Crystal & Case & Theory & Remark & Penetration barrier through the adlayer, relative to the gas-phase molecule [eV] \\
\hline
SiH3Cl adsorbed on Si-terminated NbSi2(10-12) precovered with 6.5 Br per nm² & 1.53 nm² cell & r2SCAN+rVV10//rev-vdW-DF2 & a rough estimate, and no saddle; the path's top lies elsewhere & 0.52 \\